Simulation summary

HSE06 gives intermetallic MnInAl (space group No. 47) a density of states within about 0.4 eV of the Fermi level of 0.352 states/eV per atom and a largest spin moment on one atom of 3.959 μB.

HSE06 predicts that intermetallic Mg2Pd2Al (space group No. 12) has a density of states within about 0.4 eV of the Fermi level of 0.302 states/eV per atom.

vdW-DF2 gives intermetallic Pt8Ni2ZnHg (space group No. 139) a density of states within about 0.4 eV of the Fermi level of 1.082 states/eV per atom, a spin polarisation near the Fermi level of -21.16 % and a largest spin moment on one atom of 0.845 μB.

r²SCAN+rVV10 gives Hf2TiPt9 (space group P-3m1) (-2.25% biaxial strain in the (0001) plane, other dimensions held) a density of states within about 0.4 eV of the Fermi level of 0.385 states/eV per atom, an energy relative to the unstrained cell of 33.55 meV/atom and a mean in-plane stress, positive in tension of -16.33 GPa.

vdW-DF2 gives NbWMo4 (space group P-1) a density of states within about 0.4 eV of the Fermi level of 0.584 states/eV per atom.

OFR2 predicts that Sr3MgO (space group Pm-3m) has a density of states within about 0.4 eV of the Fermi level of 0.686 states/eV per atom.

r²SCAN+D3(BJ)-ATM gives Ti2Nb2SeS (space group No. 74) a density of states within about 0.4 eV of the Fermi level of 0.592 states/eV per atom.

GAM gives scandium cobalt iridium boride (ScCoIr2B2) (space group No. 66) a density of states within about 0.4 eV of the Fermi level of 0.485 states/eV per atom.

HSE06 predicts that intermetallic MnPd (space group No. 123) has a density of states within about 0.4 eV of the Fermi level of 0.312 states/eV per atom and a largest spin moment on one atom of 4.527 μB. Experiment gives MnPd (CuAuI type, P4/mmm) an ordered moment of 4.4 μB (for Mn, 298 K, neutron diffraction).

r²SCAN+D3(BJ)-ATM predicts that intermetallic Ta3NbMo3Pt (space group No. 47) has a density of states within about 0.4 eV of the Fermi level of 0.584 states/eV per atom and an energy of mixing from Nb4Mo3Pt and Ta4Mo3Pt in the Pmmm structure of 3.201 meV/atom.

PBEsol gives intermetallic Mn4Fe3Ni (space group No. 42) a density of states within about 0.4 eV of the Fermi level of 1.247 states/eV per atom, a shear modulus (Hill average) of 171.2 GPa, a Young's modulus (Hill average) of 433.4 GPa, a highest zone-centre vibration of the computed cell of 336.6 cm⁻¹, an energy of mixing from MnFe and MnNi in the Pmmn structure of 11.55 meV/atom and a Poisson's ratio (Hill average) of 0.266.

TPSS predicts that CuAl2-type AgIn2 has a density of states within about 0.4 eV of the Fermi level of 0.397 states/eV per atom.

HSEsol gives intermetallic Hf2ZrIr6Pt3 (space group No. 12) (+1.5% biaxial strain in the (001) plane) a density of states within about 0.4 eV of the Fermi level of 0.328 states/eV per atom, an energy relative to the unstrained cell of 13.92 meV/atom and a mean in-plane stress, positive in tension of 9.460 GPa.

MVS predicts that intermetallic Mg3Pd6Ag2Au (space group No. 12) (+1.6% biaxial strain in the (001) plane) has a density of states within about 0.4 eV of the Fermi level of 0.299 states/eV per atom.

revTPSS gives intermetallic Ti3Nb2AlRu6 (space group No. 12) a density of states within about 0.4 eV of the Fermi level of 0.445 states/eV per atom.

HSE06 predicts that CSi3 (space group No. 59) has a density of states within about 0.4 eV of the Fermi level of 0.035 states/eV per atom and a highest zone-centre vibration of the computed cell of 825.7 cm⁻¹.